compound	space group	system	theory	lowest optical-branch frequency at the BZ center (negative for an imaginary mode) [1/cm]
InCu7O4 (indium copper oxide)	C2/m	-	MACE-MPA-0 (machine-learned potential)	36.92
3C-SiC	F-43m	+2.4% uniaxial strain along [001]	LDA	785.4
W-Co-Cu compound W6CoCu	Pm-3	-	MACE-MPA-0 (machine-learned potential)	72.63
CrNbCN	P3m1	-	MACE-MPA-0 (machine-learned potential)	116.9